When an O atom (bonded to 2 Ga and 1 Zn; 1.77 Å from the defect) at interstitial H (charge -1; as a hydroxyl; nearest metals Ga at 2.5 Å, Ga at 2.7 Å, In at 2.8 Å, Ga at 3.2 Å and Zn at 3.2 Å) in amorphous InGaZnO4 is calculated with LAK on r2SCAN geometries (remark: such values missed their lab check; a learned potential made the glass; it may ionize in a larger cell; metals trap two of the electrons, and in HSE06 such forms are almost never as stable as charge +1; includes a lasting rearrangement of the glass), the ¹⁷O NMR quadrupolar coupling parameter C_Q is 3.04 MHz.